We ran HSE06-D3(BJ)//r2SCAN+rVV10 with a ωB97M-V cluster correction on the etch step H(g) → H (on the site's neighbour Si), with the surface's Si-Si parted (the first reaction of H• near the Si-Si back bond of (*Ge)(*GeF)(*Si)SiF) on Si0.5Ge0.5(100)-(2×1), with one F on each dimer atom (near the site: one Si that starts bonded to Si at 2.35, Si at 2.36, Si at 2.37 and Ge at 2.40 Å, 1.22 nm² cell) (remark: not checked against measurements; one random arrangement of the alloy) and found that its reaction energy (from the separated reactants to the product) is -0.97 eV. When an O atom (bonded to 1 In and 3 Zn at 1.96 to 2.15 Å) in amorphous mixed oxide of indium, gallium and zinc in the atomic proportions 5:1:6 (defect-free, quenched sample 6) is calculated with r2SCAN with semicore states (remark: such values missed their lab check; a learned potential made the glass), the quadrupole coupling C_Q of ¹⁷O is -2.24 MHz. When a single Sb adatom on the Re(0001) surface is calculated with RPBE (remark: not checked against measurements), the adsorption energy from the free atom (negative if bound) is -3.528 eV. When Sb-doped GaAs (F-43m, 6.25% of As sites substituted, 1.4×10²¹ cm⁻³) (periodic array of neutral dopants, at the undoped r2SCAN lattice, no spin-orbit coupling) is calculated with r²SCAN (remark: the same calculation in HSE06 missed its lab check), the calculated change in the band gap on doping (between the host-like band edges) is 0.008 eV. We ran r²SCAN on an O vacancy near the interface of amorphous SiO2 on rutile SnO2(101) (1.9 Å into the rutile SnO2 from interface 1, total charge 0, reaction: the O vacancy + H2 → 2 H on its cations) (remark: one path at one site in one model; the H2 is bound to the site; not checked against measurements) and found that its forward barrier is 0.12 eV, its reverse barrier is 1.49 eV and its reaction energy (final less initial state) is -1.36 eV. We ran rev-vdW-DF2 with spin-orbit coupling on a bilayer of GaSe-type Ga2SSe (S-Ga-Ga-Se from the bottom) on HfS2 in AbC AccA stacking (sites lettered from the bottom, anions in capitals, strained to a common lattice) (remark: not checked against measurements) and found that its valence band maximum relative to the vacuum above (at Γ) is -5.940 eV, its share of the valence band maximum on layer 1 from the bottom is 0.00 %, its share of the valence band maximum on layer 2 from the bottom is 100 %, its conduction band minimum relative to the vacuum above (at M) is -5.049 eV, its share of the conduction band minimum on layer 1 from the bottom is 99 % and its share of the conduction band minimum on layer 2 from the bottom is 1 %. When Ir(cyclo[C(CH2CH2)CHCHCHCH])(cod) adsorbed on Ir(100) (cod: 1,5-cyclooctadiene) is calculated with rev-vdW-DF2 (remark: an adsorbate's ring lies on the surface, and has nearly left its metal), the net Bader charge on the adsorbate is 0.04 e, the work function change on adsorption (one adsorbate per 1.86 nm²) is -1.33 eV and the highest harmonic wavenumber of the adsorbate is 3097 cm-1. When an O atom (bonded to 1 Ga and 3 Zn; to 1 Ga and 2 Zn without the defect; 2.39 Å from the defect) at an O vacancy (charge +2; the missing O was bonded to 1 Ga and 3 Zn; nearest metals Ga at 1.8 Å, Zn at 2.2 Å, Zn at 2.3 Å, Zn at 2.3 Å and Zn at 3.1 Å) in a-GaZnO (Ga:Zn = 1:2) is calculated with LAK on r2SCAN geometries (remark: such values missed their lab check; a learned potential made the glass), the quadrupole coupling C_Q of ¹⁷O is 2.73 MHz. When Sb-site-doped InSb (F-43m) with 4.5×10²⁰ Bi atoms per cm³ (3.12% of that sublattice) (periodic array of neutral dopants, at the undoped r2SCAN+rVV10 lattice, no spin-orbit coupling) is calculated with HSE06 on r2SCAN geometries (remark: this method missed its lab check), the calculated change in the band gap on doping (between the host-like band edges) is -0.043 eV. When monoclinic Hf₀.₅Zr₀.₅O₂, space group P21/c, anion-doped with carbon (3.12% of anion sites) and containing 3.12% compensating oxygen vacancies (stress-free, one quasi-random Hf16Zr16C2O60 cell) is calculated with GGA-PBEsol (remark: not checked against measurements), the shortest edge of the pseudocubic cell is 5.124 Å, the middle edge of the pseudocubic cell is 5.200 Å and the longest edge of the pseudocubic cell is 5.294 Å. When SiCl₂I₂ on Si-terminated HfSi(210) (b < c < a setting) is calculated with r2SCAN+rVV10//rev-vdW-DF2 (remark: the same calculation in rev-vdW-DF2 missed its lab check; a pose with a barely broken bond is lower; some starts fell apart, so it may be short-lived), the adsorption energy (negative if bound) is -2.21 eV and the formation energy (against HCl(g), SiH4(g), HI(g) and H2(g)) is -5.20 eV. When the gas-phase reaction Ni(PF3)4 → Ni(PF3)3 + PF3 is calculated with a collision-limit estimate on CCSD(T)//PBE0-D3(BJ) (remark: not checked against measurements), the log10 of an upper bound on the high-pressure rate constant in s⁻¹ (200 °C) is 2.8, the log10 of an upper bound on the high-pressure rate constant in s⁻¹ (300 °C) is 5.8 and the log10 of an upper bound on the high-pressure rate constant in s⁻¹ (400 °C) is 8.0. When B-site-doped BP (F-43m) with 6.7×10²⁰ Si atoms per cm³ (1.56% of that sublattice) (periodic array of neutral dopants, at the undoped r2SCAN lattice, no spin-orbit coupling) is calculated with HSE06 on r2SCAN geometries (remark: not checked against measurements), the Fermi level above the conduction band edge is 0.197 eV. When a single Zn adatom on Al(100) is calculated with transition-state theory on r2SCAN+rVV10 (remark: this method missed its lab check on barriers), the rate per path of hopping in the easiest direction (25 °C) is 0.54 s⁻¹, the rate per path of hopping in the easiest direction (100 °C) is 230 s⁻¹, the rate per path of hopping in the easiest direction (250 °C) is 230000 s⁻¹ and the rate per path of hopping in the easiest direction (400 °C) is 1.1e+07 s⁻¹. When an O atom (bonded to 1 In, 1 Ga and 1 Zn; 1.71 Å from the defect) at an O vacancy holding two H (charge +2; as one H on metal and a hydroxyl; the missing O was bonded to 4 Zn; nearest metals Zn at 1.8 Å, Zn at 2.1 Å, Zn at 2.7 Å, Zn at 2.9 Å and Ga at 3.5 Å) in amorphous mixed oxide of indium, gallium and zinc in the atomic proportions 1:3:6 is calculated with LAK on r2SCAN geometries (remark: such values missed their lab check; a learned potential made the glass), the quadrupole coupling C_Q of ¹⁷O is 3.06 MHz. When the reaction MoO2I2* + Al* → MoO2I* + AlI* on Mo(111) is calculated with harmonic transition-state theory on RPBE//rev-vdW-DF2 (remark: a pose with a barely broken bond is lower; the barrier may be far too high, as the path may not begin at the reactant's lowest pose), the log10 of the backward rate constant in s⁻¹ (300 °C, per site at unit coverages) is 7.0. When the aqueous equilibrium [V(H2O)6]³⁺ + C4H4O6²⁻ ⇌ [V(C4H4O6)(H2O)4]⁺ + 2 H2O (ligand, in any protonation state: L-tartrate) is calculated with ωB97M-V/SMD//B3LYP-D4 with 12 explicit outer waters (remark: this method missed its lab check; the method's mean absolute error on like measurements is 2.5 log units), the log10 of the binding constant at 25 °C is 5.5 and the standard Gibbs energy of reaction at 25 °C is -31.4 kJ/mol. When the etch step *Ru + *F → RuF(g) (the Ru is an adatom, and takes F from the terrace) on RuAl(110) with 1.0 F per nm² on the terrace (1.00 nm² cell) is calculated with r2SCAN+rVV10 (remark: not checked against measurements; r2SCAN+rVV10's magnetism here may be an artefact), the activation barrier is 0.34 eV. We ran r2SCAN+rVV10 on the etch step *RuO + *F → RuOF(g) (the Ru is an adatom, and takes F from the terrace) on Ru(101̄0) with 1.1×10¹⁴ cm⁻² F adsorbed on the terrace (0.92 nm² cell) (remark: not checked against measurements; its electronic state is in doubt; r2SCAN+rVV10's magnetism here may be an artefact; the open-shell product is less sure) and found that its reaction energy (to the separated products) is 5.96 eV. When the gas-phase dissociation MgCp(SiH3)⁻ → MgCp + SiH3⁻ is calculated with ωB97M-V//ωB97X-D3(BJ) (remark: not checked against measurements), the dissociation energy at 0 K is 1.39 eV. When Mg on Ga's site next to Sn on Ga's site in zinc-blende GaAs [F-43m] (charge 0) is calculated with r²SCAN, the Bader charge of Ga (one atom 4.5 Å from the defect's centre) is 0.67 e, the Bader charge of Ga (mean over 4 atoms 5.3 Å from the defect's centre) is 0.67 e and the Bader charge of Ga (one atom 6.0 Å from the defect's centre) is 0.67 e. When a substitutional silver impurity at the germanium site in rutile germania [P4₂/mnm, tetragonal] (charge 0, spin 1/2, about D2h symmetry, nucleus: Ge with 6 O at 1.86 to 1.92 Å, 2.92 Å from the atom with the most spin, mean of 2 alike) is calculated with DD-PBE0 on HSE06 geometries (remark: the isotropic part lacks core polarization), the isotropic ⁷³Ge hyperfine coupling a is 2.15 MHz and the axial ⁷³Ge hyperfine coupling b (A∥ = a + 2b) is -0.06 MHz. We ran r2SCAN+rVV10 on rev-vdW-DF2 geometries on an ordered monolayer of the thiol C12H26S (R-SH → RS* + ½ H2, R = dodecyl) on clean Ni(111) (4.81 molecules per nm², 1 per cell) (remark: this kind of calculation missed its lab check; such changes were mostly too negative) and found that its change in work function on coating is -1.42 eV. We ran rev-vdW-DF2//r2SCAN+rVV10 on the etch step (*N)2SiF2 + CH3F(g) → (*N)SiF3 + *N(CH3) (CH3F breaking the Si-N back bond; once the site has reacted with 1 HF; the site also has a dative bond to *NH2) on β-Si₃N₄(0001) with F and NH coverages of 6.0 and 6.0 nm⁻² (1.50 nm² cell) (remark: not checked against measurements) and found that its adsorption energy before reaction (negative if bound) is -0.25 eV and its reaction energy (from the separated reactants to the product) is 0.34 eV.